Computed values

layered hexagonal (held flat) Al0.67Sc0.33N with Ga on 8.33% of the cation sites (clamped to the wurtzite phase's (0001) plane at +3% biaxial strain, one quasi-random Al28Sc16Ga4N48 cell) was studied in HSE06 on r2SCAN+rVV10 geometries (remark: not checked against measurements), where its VBM relative to the wurtzite film's VBM (anion-aligned) equals 0.81 eV and its conduction band offset (this phase's CBM minus the wurtzite film's, aligned on the anions) equals -0.25 eV.